Calculated properties

Calculations on PuSb (Fm-3m) with optB88-vdW yield a DOS near EF (about ±0.4 eV) of 3.090 states/eV per atom, a DOS spin polarization near EF of 95.10 % and a largest on-site spin moment of 5.010 μB. In experiments on it, the ordered moment is 0.63 μB (for Pu).